Pt2IrY3Mg3 (P-62m, no. 189), (10-10) face, film thickness 18.9 Å by r²SCAN+D3(BJ) → γ_surf 1.51 J m-2
titanium disilicide (P3_212, no. 153), Mg(Ti), 1 out of 9 by PBEsol → substitution energy 2.75 eV